short-circuited W(110)/Pca2_1-Hf$_{0.5}$Zr$_{0.5}$O$_{2}$(001)/W(110) heterostructure, 8 cation planes thick, ordered alloy, bcc W strained to fit the film, abrupt single-domain model, polarization counted from cubic fluorite, with 1/2 O removed and 1/2 N added for each outermost cation at its top interface, polarized away from the top interface by TASK on r²SCAN+rVV10 geometries (remark: not checked against measurements) → change in the top electron barrier on going from the stoichiometric to the off-stoichiometric interface 0.04 eV
a shorted capacitor of polar (Pca21) Hf0.5Zr0.5O2 (001) between Mo(110) electrodes, 8 cation planes thick, ordered alloy, bcc Mo strained to fit the film, abrupt single-domain model, polarization counted from cubic fluorite, with Al in place of all the outermost cations and 1/2 O removed for each outermost cation at its top interface, polarized toward the top interface by TASK on r²SCAN+rVV10 geometries (remark: not checked against measurements) → change in the top electron barrier on going from the stoichiometric to the off-stoichiometric interface -0.56 eV